First-principles data

We ran PBEsol on r2SCAN geometries on the arsenic recoil atom in cubic AlAs [F-43m] (one simulation of a primary knock-on atom with 4 bonds to aluminum, 0 K cell of 144 atoms, launched with 11.9 eV roughly 3° off [-1-1-1] and 3° from head-on toward a bonded neighbor, launch line passing 0.1 Å from the aluminum atom 2.5 Å ahead) (remark: not checked against measurements) and found that its stored energy of the relaxed damage is 4.61 eV. We ran RPBE on r2SCAN geometries on the oxygen recoil atom in InGaZnO4 (layered, Ga/Zn-ordered structure, axes b < a < c, bonded to 3 In and 1 Zn, 182-atom cell at 0 K, kicked about 3° off [001], 60° from pointing at a bonded neighbour, on a line that passes 1.7 Å from the Zn atom 4.1 Å ahead, one trajectory after a recoil of 14.3 eV) (remark: not checked against measurements) and found that its stored energy of the relaxed damage is 6.00 eV. We ran HSE06 on r2SCAN geometries on a recoiling P atom in GaP [F-43m] (bonded to 4 Ga, 144-atom cell at 0 K, kicked along [0.32 -0.48 1], 26° from pointing at a bonded neighbour, on a line that passes 1.0 Å from the Ga atom 2.1 Å ahead, one trajectory after a recoil of 39.1 eV) (remark: not checked against measurements) and found that its stored energy of the relaxed damage is 5.36 eV.